Simulation summary

| Crystal | Symmetry | Case | Functional | Remark | Result |
|---|---|---|---|---|---|
| bare Co(0001) | - | C atom (bonded to 3 H and C; one of 2 alike) of intact adsorbed acetylacetone (enol), coverage 1.19 per nm² | PBEsol ΔSCF on r2SCAN+rVV10 geometries | not checked against measurements | core-level C 1s binding-energy shift (relative to C bonded to 3 H and C in gaseous Hacac, 1.49 Å from its heavy neighbour, after adding the adsorbate-free surface's work function) -1.59 eV |
| the aqueous reaction H3PO4 + Si(OH)2(NHSiH3)2 → SiH3(NH2) + Si(OH)2(NHSiH3)(OP(O)(OH)2) | - | undissociated molecules at 1 mol/L in pure water, no explicit solvent | PBE0-D3(BJ)/SMD//B3LYP-D4 | checked against only a few measurements | free energy of reaction ΔG<sub>r</sub> (T = 25 °C) -29.2 kJ mol⁻¹ |
| vacant O site in amorphous Ga–Zn oxide (Ga:Zn = 5:1) | - | 174-atom sample no. 8 | r2SCAN | a learned potential made the glass; not checked against measurements | site-averaged energy over all O sites above the lowest-energy form found, q = +2, locally relaxed 2.15 eV; SD of the energy distribution over all O sites, charge +2, each site only locally relaxed 0.87 eV |
| m-HfO<sub>2</sub> | - | rhodium substitutional on hafnium, net spin 2 μB at charge +1 and 1 μB at charge 0 | r2SCAN | the spin is unsure; the host also self-traps holes; such barriers missed their lab check, and real ones can be far lower | ΔE<sub>b</sub> for hole capture, q = 0 (classical, from potential energy curves along the configuration coordinate) 0.00 eV; nonradiative hole capture barrier in the Marcus approximation, charge state 0 before capture 0.00 eV |
| amorphous Ga<sub>2</sub>O<sub>3</sub> with an O vacancy | - | 180-atom sample no. 3, Fermi level at the conduction band minimum, against ½O2 | r2SCAN | a learned potential made the glass; not checked against measurements | formation energy of the energetically most favourable site, charge +2 3.29 eV; formation energy of the energetically most favourable site, charge 0 3.08 eV |
| single gas-phase pair of neutral I and Hg atoms | - | lowest electronic state found | scalar-relativistic r2SCAN | - | ε<sub>HOMO</sub>(R = 1.5 Å) -3.97 eV; ε<sub>HOMO</sub>(R = 1.6 Å) -4.21 eV; ε<sub>HOMO</sub>(R = 1.8 Å) -4.62 eV; ε<sub>HOMO</sub>(R = 2 Å) -5.01 eV; ε<sub>HOMO</sub>(R = 2.2 Å) -5.40 eV; ε<sub>HOMO</sub>(R = 2.4 Å) -5.76 eV |
| TiN(111) with a complete O monolayer at the would-be N positions and 1/3 ML of H bound to O | - | Si atom (in C3H9Si; bonded to 3 C, and to O of the surface) of the adsorbed product of the step O-H* + SiMe3(NMe2) → O-SiMe3* + HNMe2, coverage 1.08 per nm² | PBEsol ΔSCF on r2SCAN+rVV10 geometries | not checked against measurements; an idealized termination; the product may have lower forms; the hole is probably overscreened in this small cell | core-level Si 2p3/2 binding-energy shift (relative to Si bonded to N and 3 C in gaseous SiMe3(NMe2), after adding the adsorbate-free surface's work function) -1.19 eV |
| gas-phase ligand-exchange reaction of MoO<sub>2</sub>Cl<sub>2</sub> with SiH<sub>3</sub>N(CH<sub>3</sub>)<sub>2</sub> to form MoO<sub>2</sub>(N(CH<sub>3</sub>)<sub>2</sub>)Cl and SiH<sub>3</sub>Cl | - | - | ωB97X-D3(BJ) | - | length of the newly formed Mo–N bond in the first product 1.89 Å; MBO of the newly formed Mo–N bond in product 1 1.05; partial atomic charge (Hirshfeld) on Mo in product 1 0.88 e; Si-Cl distance (new bond, second product) 2.05 Å; Mayer bond order of the new Si-Cl bond in the second product 1.13; Hirshfeld atomic charge of Si in the second reaction product 0.34 e |
| the gas-phase silylation Ir(CH2CHCH2)(CO)3 + SiH4 → Ir(SiH3)(CO)3 + CH3CHCH2 | - | - | transition-state theory with Eckart tunneling on ωB97M-V//ωB97X-D3(BJ) | not checked against measurements; part of the path wasn't followed, so the barrier may be higher; one step's saddle wasn't found in DFT | common logarithm of the limiting high-pressure reaction probability per collision at 100 °C -11.6; common logarithm of the limiting high-pressure reaction probability per collision at 200 °C -10.0; common logarithm of the limiting high-pressure reaction probability per collision at 300 °C -8.9; common logarithm of the limiting high-pressure reaction probability per collision at 400 °C -8.0 |
| wurtzite GaN with 16.7% Sc on the cation sublattice | - | (0001) film at +2% biaxial strain, one quasi-random Ga40Sc8N48 cell | PBEsol | not checked against measurements | a-axis lattice constant 3.303 Å; unit-cell dimension along the c axis 5.123 Å |
| thiospinel CuIr<sub>2</sub>S<sub>4</sub> | Fd-3m | r2SCAN structure | r2SCAN + Boltzmann transport with a constant mean free path | not checked against measurements | relative resistivity change in a transverse magnetic field (orbital effect, averaged over three axes, B times mean free path of 100 T nm) 1.3 %; relative resistivity change in a transverse magnetic field (orbital effect, averaged over three axes, B times mean free path of 1000 T nm) 42 %; longitudinal orbital MR ratio [ρ(B) − ρ(0)]/ρ(0) at Bℓ = 100 T nm, three-axis mean 0.81 %; longitudinal orbital MR ratio [ρ(B) − ρ(0)]/ρ(0) at Bℓ = 1000 T nm, three-axis mean 20 % |
| gaseous trimethyl(pyrrolidino)silane (SiMe3(NC4H8)) | - | C atom (bonded to 3 H and Si; one of 3 alike), isolated molecule | PBEsol ΔSCF on r2SCAN+rVV10 geometries | - | binding energy E<sub>b</sub> of the carbon 1s level with respect to the vacuum level on a scale anchored to one measured peak 289.63 eV; XPS chemical shift of C 1s vs. C bonded to 4 H in CH<sub>4</sub>(g) -1.21 eV |